DFT results

At the HISS level, O-site N in argutite (germanium dioxide) (N↑ − N↓ equivalent to 0 μB at q = +3 and 1 μB at q = +2) (remark: it has rearranged away from the named sites; one charge is never the lowest (negative U); the same atoms are lower as another defect; a lower electronic state was found; one vibration describes it poorly; such values missed their lab check) shows a Huang–Rhys factor in charge state +3, starting from the geometry of charge state +2 of 44, a ħω_eff, charge state q = +3, along the +3/+2 configuration coordinate of 56 meV and a ħω_eff, charge state q = +2, along the +3/+2 configuration coordinate of 44 meV.

According to optB86b-vdW on r2SCAN geometries, Pd diffusion via vacancies in divanadium nitride (V₂N) (P-31m, #162) (on the V sublattice, in a pair with one V vacancy) (remark: the same calculation in r2SCAN missed its lab check) has an activation energy for diffusion with a frozen-in vacancy concentration of 2.22 eV.